cation-first MgZn<sub>2</sub>CdSe<sub>4</sub>-on-Ga<sub>3</sub>InAs<sub>4</sub> heterojunction at a strain of +1% by PBEsol → magnitude of the barrier-layer strain ε<sub>b</sub> 0.0544 %
cation-first Al<sub>3</sub>InP<sub>2</sub>As<sub>2</sub>-on-SiGe<sub>6</sub>Sn heterojunction at a strain of −1.6% by PBEsol → magnitude of the barrier-layer strain ε<sub>b</sub> 0.248 %
InAs on AlGaSb2 at +0.25% strain, cation first by PBEsol → magnitude of the barrier-layer strain ε<sub>b</sub> 1.04 %
MgCd3Se4 on Ga3InAs4 at +1% strain, cation first by PBEsol → magnitude of the barrier-layer strain ε<sub>b</sub> 3.66 %